DFT results

r2SCAN+rVV10 gives a C atom (in C12H9Co2O6; bonded to C and 2 Co, and to Pt of the surface) of reacted dicobalt hexacarbonyl tert-butylacetylene (split into C12H9Co2O6 (on Pt) and H (on Pt)) on bare Pt(111) slab (θ = 0.94 nm⁻²) (remark: other products may be lower) a C–C bond length of 1.41 Å, a d_min(C–Co) of 1.96 Å, a max. C-Co bond distance of 1.97 Å, an adsorbate–surface C–Pt bond length of 2.02 Å and a height along the surface normal, measured from the adsorbate-free slab's topmost heavy atom of 1.9 Å.

r2SCAN+rVV10 gives a C atom (bonded to 2 C and N) of intact adsorbed aniline on HfO2(001) (monoclinic, hydroxylated, bridging OH at 7.6 nm⁻²) (θ = 0.95 nm⁻²) a C–C bond length of 1.39 Å, a C–N bond length of 1.42 Å and a height along the surface normal, measured from the adsorbate-free slab's topmost heavy atom of 2.1 Å.